First-principles data

## CsS4SiSm in P212121, #19
HSE06 results
remark: 4f levels left out
calculated band-gap energy: 3.82 eV

## Cs2PdPu3O12 in C2/m
HSE06 results
calculated band-gap energy: 0.92 eV

## NaCaCrCl6 in P-31c
HSE06 results
calculated band-gap energy: 4.11 eV

## C8H18Cl4Si2 in P-1, #2
HSE06 results
calculated band-gap energy: 5.56 eV

## Cu2HfSTe2 in C2/m, #12
HSE06 results
calculated band-gap energy: 1.01 eV

## SrPtSnSi2 in I4mm
HSE06 results
calculated band-gap energy: 0.00 eV

## AgBr3Cu in C2/c, #15
r2SCAN+U+rVV10 results
calculated band-gap energy: 0.00 eV

## Cr3Na4O14U in P-1, #2
HSE06 results
calculated band-gap energy: 3.86 eV